First-principles data

| Formula | Symmetry | System | Functional | Remark | Result |
|---|---|---|---|---|---|
| amorphous In-Zn oxide (In:Zn = 5:1) | - | O atom (bonded to 3 In; to 4 In without the defect; 2.21 Å from the defect) at an O vacancy (charge +2; the missing O was bonded to 4 In; nearest metals In at 2.3 Å, In at 2.7 Å, In at 2.7 Å, In at 2.9 Å and In at 3.5 Å) | r²SCAN | not checked against measurements; a learned potential made the glass; includes a lasting rearrangement of the glass; without the cell's charged background, about 0.2 eV higher per unit of positive charge; with the core hole its sign may differ | initial-state O 1s binding-energy shift (relative to its element's mean in the defect-free film) 0.16 eV; initial-state O 1s binding-energy shift (relative to the same atom without the defect) -0.24 eV |
| Ru(PF$_3$)$_5$ on Ru(0001) with 5.7 preadsorbed CO per nm² | - | lateral cell area: 1.59 nm² | optB88-vdW//rev-vdW-DF2 | the same calculation in rev-vdW-DF2 missed its lab check on clean surfaces | adsorption energy (negative if bound) -0.90 eV; change in adsorption energy from the clean surface (positive if weaker) -0.16 eV |
| (0001) surface of β-Si$_3$N$_4$ bearing 6.0 NH$_2$ and 6.0 NH per square nanometer | - | band of the Hf-N stretch of NH2 bonded to Hf (the lower in wavenumber of 2 such; one mode per cell) at the reacting site after the step N-HfCl2(NH2)* + NH3 → N-HfCl(NH2)2* + HCl (earlier: HfCl4 binds at N-H and loses Cl as HCl, then NH3 replaces the grafted group's Cl with NH2, releasing HCl), A$_{cell}$ = 1.5 nm² | r²SCAN+rVV10 | the product may have lower forms | mean length of the stretching bonds 2.134 Å; Cartesian force constant between the bond's two atoms (along the bond) 10.1 eV/Å² |
| interstitial hydrogen near the interface of SiO$_2$ with Si$_{0.5}$Ge$_{0.5}$(001) pseudomorphically strained to Si | - | 0.9 Å from interface 2 in a-SiO$_2$, bonded to 1 O for q = +1 and to 1 Si for q = -1 | HISS | one site in one model; its rebonding leaves an atom further out short of a bond; the same calculation in HSE06 missed its lab check | effective correlation energy U (charge 0) 0.20 eV |
| 4H-carborundum | - | vanadium incorporated on the silicon sublattice next to arsenic incorporated on the silicon sublattice, 4H polytype, charge 0, spin 1, on the hexagonal site of Si and the quasi-cubic site of Si, about Cs symmetry, nucleus: As with 4 C at 1.89 to 1.94 Å, part of the defect, 3.17 Å from the atom with the most spin | PBEsol on HSE06 geometries | the isotropic part lacks core polarization; in a test radical the isotropic part was over 25% off the all-electron value | isotropic ⁷⁵As hyperfine coupling a 139 MHz; axial ⁷⁵As hyperfine coupling b (A∥ = a + 2b) 2.14 MHz |
| ordered Hf$_{0.5}$Zr$_{0.5}$O$_2$ | Pc | yttrium–aluminum complex (Y$_{Zr}$–Al$_{Zr}$), ordered phase of the alloy, minimum-energy defect configuration at each q | HSE06 | not checked against measurements | change in formation energy at a hydrostatic volume change of -1.5% (charge 0) 121 meV; change in formation energy at a hydrostatic volume change of +1.5% (charge 0) -131 meV; change in formation energy at -2% biaxial strain in the (001) plane (charge 0) 88 meV; change in formation energy at +2% biaxial strain in the (001) plane (charge 0) -186 meV; change in formation energy at -1% strain under uniaxial stress along [100] (charge 0) 9 meV; change in formation energy at +1% strain under uniaxial stress along [100] (charge 0) -19 meV |
| MoBr$_4$* → MoBr$_3$* + Br* on Mo(110) precovered with 10.7 H/nm² | - | lateral cell area: 1.12 nm² | optB88-vdW//rev-vdW-DF2 | the same calculation in rev-vdW-DF2 missed its lab check on clean surfaces' barriers; the clean surface's value is doubtful | energy of the transition state less that on the clean surface, both relative to the gas 2.02 eV |
| near-interface H-decorated P_Si defect in the polar-face SiO$_2$/4H-SiC stack | - | 3.2 Å deep in 4H-SiC, interface 1, Si-face (0001) 4H-SiC/SiO$_2$ | HISS | one site in one model; not checked against measurements | passivation reaction energy (negative if exothermic) exchanging atoms with H2 molecules (Fermi level at mid-gap of 4H-SiC) 2.17 eV |
| In-Zn-O in the amorphous phase (In:Zn at. ratio 1:5) | - | O atom (bonded to 1 In and 3 Zn; 3.76 Å from the defect) at an O vacancy (charge +2; the missing O was bonded to 3 In and 1 Zn; nearest metals In at 2.3 Å, In at 2.4 Å, In at 2.7 Å, Zn at 2.8 Å and Zn at 3.2 Å) | HSE06 on r²SCAN geometries | such values missed their lab check; a learned potential made the glass | quadrupole coupling C_Q of ¹⁷O 2.98 MHz |
| bixbyite diindium trioxide | - | fluorine–zirconium complex (F$_{i}$–Zr$_{In}$), charge +1, spin 1/2, on the In site with 6 O at a mean 2.19 Å, about C1 symmetry, nucleus: F with 1 Zr at 2.09 Å, 1 In at 2.17 Å and 1 O at 2.23 Å, part of the defect, 2.23 Å from the atom with the most spin | HSE06 | a lower, rearranged state exists | net spin on the atom (in its Voronoi cell) 0.068 electrons; net s spin on the atom (in its PAW sphere) 0.002 electrons; net p spin on the atom (in its PAW sphere) 0.066 electrons |
| interstitial oxygen near the interface between amorphous HfO$_2$ and monolayer WSe$_2$ | - | 0.1 Å into the monolayer WSe2 from interface 1, bonded to 1 Hf + 1 Se at charge 0, bonded to 3 Hf at charge -2, Fermi level at the VBM of monolayer WSe2, against O2 molecules | r²SCAN+rVV10 | one site in one model; the defect moves or rebonds away from this site; not converged with the cell's size; its depth differs with its charge; not checked against measurements | formation energy (charge -2) -1.90 eV |
| interstitial Co in amorphous ZrO$_2$ | - | charge +2, Fermi level at the gap centre, ⟨lowest-energy site⟩ averaged over the simulation cells | r²SCAN+rVV10 on r²SCAN geometries | not checked against measurements; a learned potential made the glass | solution energy (against bulk Co) -0.57 eV; solution energy (against a free Co atom) -5.46 eV |